First-principles data

When monoclinic In2GaBN4 (Cm, monoclinic) (under 6 GPa) is calculated with DFT-PBE, the cell volume per atom is 12 Å^3/atom.